{"formula": "Rh5Cu", "sg": "C2/m", "case": "(110) surface, 10.2 Å film", "xc": "AM05", "work function φ [eV]": 4.42}
{"formula": "Hg3Se4Tl2", "sg": "C2/c", "case": "As incorporated on the Se sublattice (site 1 of 2), 1 in 16", "xc": "HSE06", "ΔE_sub [eV]": 1.77}
{"formula": "BaCa2MgO8Sn2", "sg": "P-3", "xc": "HSE06", "E_form [eV atom⁻¹]": -2.33}
{"formula": "Ge5Ni4Pd4Si3", "sg": "Pm", "case": "Al incorporated on the Ni sublattice (next to 5 Ge, 3 Ni, 1 Pd and 1 Si), 1 in 8", "xc": "r2SCAN", "near-Fermi-level density of states (DOS, window half-width ≈ 0.4 eV) [states/eV per atom]": 0.307}
{"formula": "Sn4S7Te", "sg": "Pm", "case": "neutral Sn-on-S antisite (site 4 of 7), 24-atom cell", "xc": "r2SCAN+SOC", "near-Fermi-level density of states (DOS, window half-width ≈ 0.4 eV) [states/eV per atom]": 0.204}
{"formula": "Sb2Sr(010) surface", "sg": "P2_1/m", "case": "6.5 Å film", "xc": "PBEsol", "work function φ [eV]": 3.37}
{"formula": "Al2LaO6Sc(100) surface", "sg": "Imm2", "case": "10.6 Å film", "xc": "LDA", "remark": "doubtful: the cells may differ in a second way, such as a distortion that only some of them made, so their differences needn't come from the stated change", "computed VBM–CBM gap [eV]": 3.48}
{"formula": "Mo3Se4Te4W", "sg": "Cm", "xc": "HSEsol", "computed Eg^dir [eV]": 1.611}
{"formula": "Al2InN3(010) surface", "sg": "Cc", "case": "14.6 Å film", "xc": "r2SCAN", "conduction band minimum below the vacuum level [eV]": 3.51}
{"formula": "Ga3InSe3Te", "sg": "Cm", "case": "ultrathin sheet, 2 layers", "xc": "rVV10", "hole eff. mass (directional harmonic avg.) [m₀]": 0.266}
{"formula": "quaternary Heusler CoMnRhSn(110) surface", "case": "8.6 Å film", "xc": "HSE06", "computed VBM–CBM gap [eV]": 0.00}
{"formula": "HgMgTe2(11-20) surface", "sg": "R3m", "case": "6.9 Å film", "xc": "HSE06@PBE", "ionization potential [eV]": 5.67}
{"formula": "Al4CdSSb4", "sg": "R3m", "case": "Te incorporated on the Sb sublattice (site 3 of 4), 1 in 16", "xc": "PBEsol+D3", "computed largest spacing between adjacent energy levels near the Fermi level [eV]": 0.659, "computed highest occupied to lowest unoccupied eigenvalue gap [eV]": 0.000}
{"formula": "Ti4MoIr3", "sg": "I4/mmm", "case": "neutral Ir vacancy (site 1 of 2), 32-atom cell", "xc": "r2SCAN+SOC", "near-Fermi-level density of states (DOS, window half-width ≈ 0.4 eV) [states/eV per atom]": 0.518}
{"formula": "Sc9ZrAl2", "sg": "P4/mmm", "case": "neutral Zr-on-Sc antisite (site 3 of 4), 24-atom cell, from the pure elements", "xc": "r2SCAN", "defect formation enthalpy ΔHf [eV]": 0.02}
{"formula": "TaIr2Ga", "sg": "I4/mmm", "case": "(100) surface, 8.0 Å film", "xc": "rMS-RPBEl", "work function φ [eV]": 4.76}
{"formula": "Ga3K2NaTe6", "sg": "C2/m", "xc": "LDA", "near-Fermi-level density of states (DOS, window half-width ≈ 0.4 eV) [states/eV per atom]": 0.392}
{"formula": "VP4 (vanadium tetraphosphide)", "sg": "C2/m", "case": "(001) slab, 14.6 Å film", "xc": "r2SCAN+rVV10", "near-Fermi-level density of states (DOS, window half-width ≈ 0.2 eV) [states/eV per atom]": 0.308}
{"formula": "Co2GeMn4Si", "sg": "P-4m2", "xc": "r2SCAN", "remark": "doubtful", "magnetic moment [μB/atom]": 0.75}
{"formula": "CdRaSb2Sr(010) surface", "sg": "Cmc2_1", "case": "9.4 Å film", "xc": "HISS", "conduction band minimum below the vacuum level [eV]": 1.70}
{"formula": "AsBr6Cs2Na", "sg": "Fm-3m", "case": "neutral H interstitial, 30-atom cell", "xc": "PBEsol", "remark": "doubtful: the moment doesn't fit the electron count, so bands are partly filled on this k-mesh", "net μ_spin per cell [μ_B]": 0.855, "largest local spin magnetic moment μ_spin [μ_B]": 0.185}
{"formula": "PRhSe(001) surface", "sg": "P2_13", "case": "11.6 Å film", "xc": "PBEsol", "specific surface energy [J m-2]": 1.29}
{"formula": "MgSe2TeZn2", "sg": "P3m1", "case": "P incorporated on the Se sublattice (site 4 of 4), 1 in 12", "xc": "r2SCAN", "cell length a [Å]": 4.143, "unit cell dimension c [Å]": 20.71, "mean dopant–neighbour distance over the 4 closest atoms [Å]": 2.371, "lattice volume change on a per-atom basis [%]": -1.008}
{"formula": "Nb2Se3Te", "sg": "P-6m2", "case": "neutral Te-on-Se antisite (site 1 of 3), 36-atom cell", "xc": "MGGAC", "near-Fermi-level density of states (DOS, window half-width ≈ 0.4 eV) [states/eV per atom]": 0.756}